Simulation summary

r2SCAN run on O interstitial in amorphous In-Ga-Zn-O (In:Ga:Zn = 2:1:1), site whose relaxed geometry at charge 0 is a peroxide anion, cation neighbors In at 2.12 and 2.22 Å for one O, Zn at 2.01 Å and In at 2.16 Å for its partner (remark: a learned potential made the glass; not checked against measurements, and a related check on crystals missed; a single hole may be bound too weakly; one site in one model) finished: (0/-) level's depth below the conduction band minimum = -0.06 eV, (-/2-) level's depth below the conduction band minimum = 0.45 eV, (0/-) level relative to the valence band maximum = 1.24 eV
HSE06 (relaxed in HSE06) run on O interstitial in amorphous InGaZnO4, at a site where it rests at charge 0 as a peroxide ion, with O bonded to Ga at 1.86 Å, and O bonded to Zn at 2.01 Å, In at 2.15 Å (remark: a learned potential made the glass; not checked against measurements, and a related check on crystals missed; the RPA puts such levels lower in energy; one site in one model; includes a lasting rearrangement of the glass) finished: (0/2-) level's depth below the conduction band minimum = 1.16 eV